At the ωB97M(2)//PBE0-D3(BJ) level, the gas-phase reaction Ti(CH3)2Cp2 → Ti(CH3)Cp2 + CH3 shows a ΔH<sub>r</sub>(T = 298 K) of 190.0 kJ/mol. At the r2SCAN on r2SCAN+rVV10 geometries level, a Cl atom (in Cl3Ti; bonded to Ti, and to Ru of the surface; one of 2 alike) of reacted TiCl4 (split into Cl3Ti (on O and Ru) and Cl (on Ru)) on Ru(0001)-(2×2) with 0.25 ML of O in hcp sites (coverage 0.99 per nm²) (remark: other products may be lower) shows a ground-state partial charge on Cl from Bader analysis of -0.55 e, a Q<sub>Bader</sub> of Cl (final state, incl. core-hole charge) of -0.01 e and an increase in the adsorbate's Bader electron population with the core hole (an overestimate of the charge transfer) of 0.58. According to ωB97M-V//r2SCAN+rVV10, the ligand transfer F* + HBr → Br* + HF, which hands Br to a top Zn atom (originally bonded to 5 F) on ZnF<sub>2</sub>(110) surface (1.65 nm² cell) (remark: not checked against measurements) has an energy change of reaction, separated reactants to products after desorption of -0.27 eV, an energy of reaction from the isolated reactants to the adsorbed products, without desorption of -0.91 eV, an energy change on desorption of the gaseous product of 0.64 eV and a reaction energy with the surface in its lowest-energy configuration found, separated reactants to separated products of -0.45 eV. According to HSE, a F<sub>i</sub> center in quartz (silica) [P3<sub>2</sub>21] (charge 0, spin 1/2, about C1 symmetry, nucleus: Si with 4 O at 1.59 to 1.62 Å, 3.63 Å from the atom with the most spin) (remark: the isotropic part lacks core polarization) has an isotropic part of the ²⁹Si hyperfine tensor of -7.65 MHz and an axial spin-dipolar term b of the ²⁹Si A-tensor (A∥ = a<sub>iso</sub> + 2b) of -1.55 MHz. According to transition-state theory on ωB97M-V//PBE0-D3(BJ), the gas-phase reaction Mg(iPr-amd)2 + NH3 → Mg(NH2)(iPr-amd) + HiPr-amd (iPr-amd: N,N'-diisopropylacetamidinato) (remark: not checked against measurements; the saddle lies below the separated products; the reactants first form a complex; the barrier from the reactants' complex may be much higher) has a log10 of the pseudo-first-order rate constant in s⁻¹ at 100 Pa of co-reactant and 200 °C of -2.6, a log10 of the pseudo-first-order rate constant in s⁻¹ at 100 Pa of co-reactant and 300 °C of -0.3 and a log10 of the pseudo-first-order rate constant in s⁻¹ at 100 Pa of co-reactant and 400 °C of 1.4. According to r2SCAN+rVV10, HNEtMe adsorbed on a free monolayer of MoS2 (coverage 0.72 per nm², intact) (remark: not checked against measurements) has a binding energy to the surface (negative if bound) of -0.40 eV. According to HSE, interstitial Ni in monoclinic HfO2 [P21/c] (charge -1, spin 1/2, about C1 symmetry, nucleus: O with 1 Ni at 1.94 Å and 3 Hf at 2.07 to 2.15 Å, 1.94 Å from the atom with the most spin) (remark: this charge is never the stable one) has a smallest-magnitude principal value of the ¹⁷O hyperfine tensor of -19.5 MHz, a ¹⁷O A-tensor eigenvalue of intermediate magnitude of -20.0 MHz, a ¹⁷O principal hyperfine coupling constant (largest in magnitude) of -52.2 MHz and a core-polarization contribution to the ¹⁷O isotropic hyperfine coupling constant of 8.12 MHz. At the B3LYP-D4/C-PCM level, the aqueous cleavage of the Si-F bond of Si(OSiH3)(OH)2-F (a cluster model of fluorinated SiO2) by acid hydrolysis with H3O⁺ (3 further explicit waters, etchant at 1 mol/L, associative path) (remark: this method missed its lab check; probably too high, as the hydronium must stay beside the bond) shows a ΔG(lower → upper point) at T = 25 °C using the barrier-determining pair from ωB97M-V of 103.6 kJ/mol. At the RPBE-D3//r2SCAN+rVV10 level, CoCp(CO)2 adsorbed on hydroxylated anatase TiO2(001), with 4.7 terminal OH per nm² (coverage 0.78 per nm², intact) (remark: not checked against measurements; the real surface's reconstruction is left out) shows a binding energy to the surface (negative if bound) of -0.77 eV. According to PBE0-D3(BJ), the gas-phase reaction Cu(hfac)(NCMe) → Cu(hfac) + MeCN (NCMe: acetonitrile, hfac: hexafluoroacetylacetonato) (remark: this method missed its lab check) has a DH_298 (bond dissociation enthalpy) of 139.1 kJ/mol and a ΔS(298 K, 1 bar) for the reaction of 120 J/(mol K). At the ωB97M-V//ωB97X-D3(BJ) level, the gas-phase dissociation ReO(NMe2)⁻ → Re(NMe2)⁻ + O (remark: not checked against measurements) shows a dissociation energy D_0 of 7.34 eV. At the r²SCAN level, Cl trapped at a vacancy in Ta [Im-3m] (remark: not checked against measurements) shows a common logarithm of the vacancy content per matrix atom that puts half of the Cl in Cl–vacancy complexes at 100 °C of -42.1, a common logarithm of the vacancy content per matrix atom that puts half of the Cl in Cl–vacancy complexes at 400 °C of -23.7 and a common logarithm of the vacancy content per matrix atom that puts half of the Cl in Cl–vacancy complexes at 800 °C of -15.2. At the rev-vdW-DF2//r2SCAN+rVV10 level, the reaction HfCl4 → HfCl3* + Cl* (dissociative adsorption) on uncovered InAs(110) surface (1.57 nm² cell) (remark: r2SCAN+rVV10 missed its lab check on barriers) shows an activation energy with respect to the adsorbed reactant of 0.52 eV, a saddle-point energy relative to the separated reactants of -0.45 eV, a reverse activation energy of 0.11 eV and an energetic span δE, max(E<sub>j</sub> − E<sub>i</sub>) with state j after state i of 0.52 eV. According to r2SCAN with HSE06 band edges, a Cd<sub>Al</sub> center in alpha-alumina [R-3c] (with the pure elements as reservoirs) (remark: not checked against measurements) has a defect formation energy at mid-gap of 6.29 eV and a preferred defect charge q with the electron chemical potential at mid-gap of -1 e. At the r2SCAN+rVV10 level, the reaction NH3(g) → NH2* + H* (dissociative adsorption) at two neighbouring atoms of a step's edge (bare Si and bare Si) on otherwise H-covered 4H-SiC(000-1) with bilayer steps (2.62 nm² cell) shows a new N-Si bond length in the product of 1.72 Å and a new H-Si bond length in the product of 1.50 Å. At the PBEsol (partly with r2SCAN force constants) + T-matrix and Boltzmann transport level, Mg on In's site in ZnInGaO4 [R3m] (ordered model, charge -1, no free-carrier scattering, 1e20 defects/cm³) (remark: the same calculation in r2SCAN missed its lab check on dopants that give free carriers; the real, disordered material conducts heat much less well) shows an avg. phonon-defect scattering rate (ΔM only, f = 0.5 THz) of 0.010 ns⁻¹, an avg. phonon-defect scattering rate (ΔM only, f = 1 THz) of 0.15 ns⁻¹, an avg. phonon-defect scattering rate (ΔM only, f = 1.5 THz) of 0.76 ns⁻¹, an avg. phonon-defect scattering rate (ΔM only, f = 2 THz) of 1.5 ns⁻¹, an avg. phonon-defect scattering rate (ΔM only, f = 3 THz) of 11 ns⁻¹ and an avg. phonon-defect scattering rate (ΔM only, f = 4 THz) of 26 ns⁻¹. At the r2SCAN with HSE06 band edges level, a Ti<sub>Zr</sub> center in HfZrO<sub>4</sub> (HZO) [P2<sub>1</sub>] (an ordered alloy, with the pure elements as reservoirs) (remark: not checked against measurements) shows a defect formation energy at mid-gap of 1.76 eV and a preferred defect charge q with the electron chemical potential at mid-gap of 0.00 e. According to ωB97M-V//ωB97X-D3(BJ), gaseous InHI (name: hydridoiodoindium) (remark: not checked against measurements; probably a little low, as the bonds to iodine come out too short) has a vertical EA of 1.74 eV and a vertical detachment energy of the anion of 2.60 eV. According to CCSD(T)//ωB97X-D3(BJ), Se(CF<sub>3</sub>) → Se + CF<sub>3</sub> (gas phase) (remark: not checked against measurements) has a D_0 of 2.58 eV. At the r²SCAN level, AlN in the NaCl (B1) structure containing 4.17% zinc and 2.08% tantalum on the metal sites (stress-free, one quasi-random Al45Zn2TaN48 cell) (remark: the same calculation in r2SCAN+rVV10 missed its lab check) shows an energy relative to the wurtzite phase of 352.1 meV per formula unit. At the HSE level, interstitial Al in Dy2O3 [Ia-3] (remark: a lower state may be missing; the host's gap may be too narrow; this method missed its lab check; 4f levels left out) shows a (2+/3+) triple donor level above the valence band of 4.18 eV, a (2+/3+) triple donor level below the conduction band of 1.29 eV, a (1+/2+) double donor level above the valence band of 4.49 eV, a (1+/2+) double donor level below the conduction band of 0.98 eV, a (0/1+) donor level above the valence band of 4.79 eV and a (0/1+) donor level below the conduction band of 0.68 eV. According to r2SCAN+rVV10//rev-vdW-DF2, the (201) surface of PtSi (platinum silicide) [Pnma] (outer planes as cut: Pt/Si/Si/Pt at depths of 0.0/0.3/0.6/0.9 Å, axes: 5.7 × 3.6 × 6.0 Å) (remark: not checked against measurements) has a workfunction of 5.0 eV. As measured, PtSi (Pnma) has a work function of 4.97 eV. At the a collision-limit estimate on ωB97M-V//PBE0-D3(BJ) level, the gas-phase reaction AlMe2(CF3) → AlMe(CF3) + Me (remark: not checked against measurements) shows a log₁₀ of the upper-bound high-pressure-limit rate coefficient in s⁻¹ at 200 °C of -22.0, a log₁₀ of the upper-bound high-pressure-limit rate coefficient in s⁻¹ at 300 °C of -15.1 and a log₁₀ of the upper-bound high-pressure-limit rate coefficient in s⁻¹ at 400 °C of -10.2. At the transition-state theory on r2SCAN-D4//PBE0-D3(BJ) level, the gas-phase reaction GeMe3(NEt2) → GeHMe3 + EtN=CHMe (remark: not checked against measurements) shows a log10 k∞ (s⁻¹) at 200 °C of -19.2, a log10 k∞ (s⁻¹) at 300 °C of -13.5 and a log10 k∞ (s⁻¹) at 400 °C of -9.5. At the r²SCAN level, W at the Σ11 (113)[1-10] symmetric tilt grain boundary in fcc Cu (substituting for Cu 2.2 Å from the boundary plane, one solute atom per 0.85 nm²) (remark: this method missed its lab check) shows a segregation energy relative to a substitutional site in bulk Cu (negative = favorable segregation) of -0.14 eV. At the r2SCAN on r2SCAN+rVV10 geometries level, a surface Ru atom (bonded to 6 Al and 4 Ru, and to Cl of the adsorbate; level with the adsorbate-free surface's top heavy atom; one of 4 alike) beside reacted PCl3 (split into P (on Al and Ru) and 3 × Cl (on Al and Ru)) on clean RuAl(110) slab (coverage 1.00 per nm²) (remark: other products may be lower) shows a ground-state partial charge on Ru from Bader analysis of -1.52 e, a Q<sub>Bader</sub> of Ru (final state, incl. core-hole charge) of -1.39 e and a difference between the highest and lowest initial-state Ru 3d5/2 shifts of like atoms of 0.21 eV. According to optB88-vdW//rev-vdW-DF2, the reaction CH3NHCH2CH2* → CH3NHCH2CH* + H* on Ni/Si-terminated NiSi(111) (remark: not checked against measurements) has a reaction energy with each species adsorbed separately of -0.20 eV. At the a collision-limit estimate on CCSD(T)//PBE0-D3(BJ) level, the gas-phase reaction Sb(NCO)3 → Sb(NCO)2 + NCO (remark: not checked against measurements) shows a log₁₀ of the upper-bound high-pressure-limit rate coefficient in s⁻¹ at 200 °C of -18.1, a log₁₀ of the upper-bound high-pressure-limit rate coefficient in s⁻¹ at 300 °C of -11.8 and a log₁₀ of the upper-bound high-pressure-limit rate coefficient in s⁻¹ at 400 °C of -7.3. According to r2SCAN+rVV10, the etch step (*Ge)(*Si)SiCl2 + HCl(g) → (*Si)SiCl3 + *GeH (HCl breaking the Si-Ge back bond; once the site has reacted with 1 Cl2; Ge in place of one of the site's Si neighbours) on Si(100)-(2×1):Cl with one Cl on each dimer atom (1.18 nm² cell) (remark: includes the strain of a crowded layer) has a Si-Cl separation at the saddle point (bond formed in the reaction) of 2.44 Å, a Ge-H separation at the saddle point (bond formed in the reaction) of 2.10 Å, a r(Cl-H) at the TS, bond broken of 1.38 Å, a r(Si-Ge) at the TS, bond broken of 3.18 Å and a ν<sub>imag</sub> of the transition state (lower bound) of 332 cm-1. According to LAK on r2SCAN geometries, a Zn atom (bonded to 4 O at 1.81 to 2.16 Å) in amorphous Ga-Zn oxide (Ga:Zn = 2:1) (defect-free, quenched sample 2) (remark: such values missed their lab check; a learned potential made the glass) has a nuclear quadrupole coupling constant C_Q of ⁶⁷Zn of -41.9 MHz. At the transition-state theory on r2SCAN+rVV10 level, the reaction Zr(NMe2)4 → Zr(NMe2)3* + NMe2* (Zr(NMe2)4 = tetrakis(dimethylamido)zirconium) at a full inhibitor layer of (dimethylamino)trimethylsilane (bound by SiMe3(NMe2) + H* → SiC3H9* + C2H7N; 3.0 per nm²), less one molecule per cell, on hydroxylated ZrO<sub>2</sub>(-111) in the monoclinic phase, with 4.5 bridging OH/nm² (1.33 nm² cell, gas at 10 Pa) (remark: not checked against measurements; from a constrained structure, not a true saddle; other bonds change too; with estimated vibrations) shows a log10 of the attempt frequency for reaction from the adsorbed state in s⁻¹ at 250 °C of 11.0 and a decadic logarithm of the rate coefficient in s⁻¹ for reaction out of the adsorbed state at 250 °C of 2.3. According to LAK on r2SCAN geometries, an O atom (bonded to 1 In and 2 Ga; 3.51 Å from the defect) at an O vacancy (charge 0; the missing O was bonded to 1 In and 2 Ga; nearest metals Ga at 1.6 Å, Ga at 1.6 Å, In at 2.1 Å, Zn at 3.2 Å and In at 3.2 Å) in amorphous indium gallium zinc oxide with an atomic ratio of In:Ga:Zn = 2:1:1 (remark: such values missed their lab check; a learned potential made the glass) has an oxygen-17 quadrupolar coupling C_Q of 4.43 MHz.